{"formula": "amorphous SiO₂ with 4.1 OH per 100 Å² of surface", "case": "reaction O-[C3H9Si]* + Ru(EtCp)(dmpd) → O-Ru(EtCp)* + [C3H9Si]dmpd (Ru(EtCp)(dmpd) = (2,4-dimethylpentadienyl)(ethylcyclopentadienyl)ruthenium) at a full inhibitor layer of (dimethylamino)trimethylsilane (bound by SiMe3(NMe2) + H* → SiC3H9* + C2H7N; 2.8 per nm²), less one molecule per cell,, 1.45 nm² periodic slab model", "xc": "r²SCAN+rVV10", "remark": "not checked against measurements; one patch of a glass that a learned potential made; the separated products may be too high; the slab has a lower form", "energy of the separated products relative to the separated reactants [eV]": 2.96}
{"formula": "the gas-phase dissociation TaHCl3⁺ → TaCl3⁺ + H", "xc": "ωB97M-V//ωB97X-D3(BJ)", "remark": "not checked against measurements", "dissociation energy at 0 K [eV]": 3.04}
{"formula": "the gas-phase reaction Ge(MeCp)2 → Ge(MeCp) + MeCp", "xc": "ωB97M(2)//PBE0-D3(BJ)", "remark": "not checked against measurements", "DH_298 (bond dissociation enthalpy) [kJ mol⁻¹]": 275.1}
{"formula": "single Co adatom on Ru(0001) covered by one pseudomorphic Rh layer", "xc": "transition-state theory on PBEsol with r²SCAN+rVV10's prefactor", "remark": "not checked against measurements; the added element's arrangement is assumed", "single-path hopping rate in the most favorable direction at 25 °C [s⁻¹]": 2.2e+08, "single-path hopping rate in the most favorable direction at 100 °C [s⁻¹]": 1.3e+09, "single-path hopping rate in the most favorable direction at 250 °C [s⁻¹]": 1.1e+10, "single-path hopping rate in the most favorable direction at 400 °C [s⁻¹]": 3.3e+10}
{"formula": "In-Ga-Zn oxide (amorphous, 2:1:1 metal atomic ratio)", "case": "Ga atom (with a share of the trapped electrons; neighbours O at 1.86, 1.91 and 1.97 Å; nearest metal Ga at 2.63 Å; 1.52 Å from the defect) at an O vacancy (charge 0; the missing O was bonded to 2 Ga and 1 Zn; nearest metals Ga at 1.4 Å, Ga at 1.5 Å, Zn at 2.1 Å, Ga at 2.8 Å and Ga at 3.7 Å)", "xc": "LAK ΔSCF on r²SCAN geometries", "remark": "not checked against measurements; a learned potential made the glass", "ΔBE(Ga 2p) relative to the Ga mean in the defect-free film [eV]": -0.34}
{"formula": "TiAl3", "sg": "I4/mmm", "case": "B trapped at a vacancy of Ti, B next to 5 Al and 3 Ti, host Al displaced off the lattice sites, including the vacancy's formation, B taken from B2H6 with release of H2, removed Ti referred to the pure element", "xc": "RPBE on rescaled r²SCAN geometries", "remark": "not checked against measurements; a site further from the vacancy may bind it more", "solution energy without ZPE correction [eV]": 3.37, "ΔE_sol (with r2SCAN ZPE correction) [eV]": 3.01}
{"formula": "Al₂O₃ film on the As-terminated In₀.₅Ga₀.₅As(001) substrate", "case": "mean line of the regular Al atoms inside the amorphous Al2O3 in a stack", "xc": "r²SCAN ΔSCF on HSE06 geometries", "remark": "one small model of the interface; the alloy is an ordered stand-in", "E_VBM(In₀.₅Ga₀.₅As) − E_CL(Al 2p), calibrated to one measured line [eV]": 75.85}
{"formula": "boron at the coincidence-lattice interface of iridium (111) with the nitrogen-terminated (111) face of TiN", "case": "one solute atom per 1.02 nm², with TiN strained 0.8% and 0.8% to fit a 16:13 surface-cell match at 13.9° rotation", "xc": "DFT (r2SCAN)", "remark": "this method missed its lab check; an idealized interface, with no sites tried inside the TiN", "change in Griffith work of interfacial separation per solute atom (Rice-Wang, negative if embrittling), solute on the iridium fracture surface [eV]": -0.32, "areal change in interface separation energy caused by the solute, solute left on the Ir surface [J/m2]": -0.05}
{"formula": "NiAl(110) at a terrace Cl density of 6.5 per nm²", "case": "etch step *AlCl + *Cl → AlCl2(g) (the Al is an adatom, and takes Cl from the terrace), in-plane supercell area: 0.92 nm2", "xc": "rev-vdW-DF2//r²SCAN+rVV10", "remark": "not checked against measurements", "ΔE_rxn (to adsorbed products) [eV]": -0.19, "ΔE_r to the lowest-energy adsorbed product found [eV]": -0.47}
{"formula": "free-standing Hf₀.₅Zr₀.₅O₂ slab (parent phase: polar orthorhombic Pca21, orientation: (110), cation layers: 8)", "case": "polar direction c, Hf/Zr/Hf/Zr plane sequence, each surface loses 2 O per 37 Å² cell and gains 2 F per O lost", "xc": "r²SCAN+rVV10", "remark": "not checked against measurements", "γ_surf (mean of both faces, relative to the crystal and free HF and H2O at 0 K) [J/m2]": -0.3, "ΔE vs. bulk m-phase (P21/c) and free HF and H₂O at 0 K [meV per cation]": -60.2, "energy of the parent bulk crystal relative to the bulk monoclinic (P21/c) phase [meV per cation]": 39.3, "reaction energy ΔE_r of the pristine film with HF, releasing H₂O, per O replaced by 2 F (negative if favourable) [eV]": -2.653, "magnitude of the vacuum-level step across the film [eV]": 0.00, "change in ionization potential relative to the bare film (from the bulk VBM, averaged over both surfaces) [eV]": 3.49}
{"formula": "Os₂Al₃", "sg": "I4/mmm, #139", "case": "Al-rich by 0.2 at.%", "xc": "PBEsol + dilute-defect thermodynamics", "remark": "the same calculation in r2SCAN missed its lab check on diffusion in compounds; a lower path may exist; uses lower magnetic states in which it wasn't relaxed", "effective activation energy for diffusion along c via the Al antisite-vacancy pair at 300 °C (formation + migration) [eV]": 3.56, "effective activation energy for diffusion along c via the Os antisite-vacancy pair at 300 °C (formation + migration) [eV]": 7.89, "effective E_a of diffusion by the divacancy mechanism at 300 °C, c direction, sum of formation and migration energies [eV]": 6.90, "E_a,eff for Al_i-mediated diffusion along [001] at 300 °C (formation + migration) [eV]": 6.53, "E_a,eff for Os_i-mediated diffusion along [001] at 300 °C (formation + migration) [eV]": 8.24}
{"formula": "As on the N site at the 180° domain boundary on the (213̄0) plane in wurtzite GaN", "case": "IDB* domain wall, kink-to-kink distance 2½ cells, step carried by the kinks already present, charge state q = 0, planar defect density of 1 per 87 Å² of wall", "xc": "r²SCAN on r²SCAN+rVV10 geometries", "remark": "not checked against measurements", "binding energy between defect and domain wall, E_b > 0 for attraction [eV]": 0.042, "abs(ΔE) between the two domains [eV]": 0.000}
{"formula": "a-InGaZnO₄ cooled at a rate of 3 × 10¹² K/s", "case": "Zn atom (bonded to 4 O; 3.16 Å from the defect) at an O vacancy holding one H (charge +1; as H on metal; the missing O was bonded to 2 Ga and 1 Zn; nearest metals Ga at 1.8 Å, Ga at 2.0 Å, Zn at 2.7 Å, Zn at 2.9 Å and Zn at 3.2 Å)", "xc": "DFT (r2SCAN)", "remark": "such values missed their lab check; a learned potential made the glass", "⁶⁷Zn quadrupolar coupling constant C_Q [MHz]": -18.7, "EFG asymmetry parameter η": 0.74}
{"formula": "the gas-phase dissociative ionization e⁻ + CuFCl → CuCl⁺ + F + 2 e⁻", "xc": "B2GP-PLYP-D3(BJ)//ωB97X-D3(BJ)", "remark": "not checked against measurements", "thermochemical onset at 0 K [eV]": 12.96}
{"formula": "Al(C₂H₅)₃Cl(ads) → Al(C₂H₅)₂Cl(ads) + C₂H₅(ads) on mixed-terminated (Al/Ir) IrAl(110)", "xc": "harmonic transition-state theory on r²SCAN+rVV10//rev-vdW-DF2", "remark": "the same calculation in rev-vdW-DF2 missed its lab check on barriers; the barrier may be far too high, as the path may not begin at the reactant's lowest pose; the path may not begin at the reactant's pose; no saddle was found on the path", "log₁₀(k_−1/s⁻¹), reverse step, per site with θ = 1 for each reacting adsorbate, T = 300 °C": 1.1}
{"formula": "the reaction TaBr2* + H* → TaBr* + HBr* on Si-terminated TaSi2(10-12)", "xc": "RPBE//rev-vdW-DF2", "activation barrier from reactants adsorbed at infinite separation [eV]": 1.33}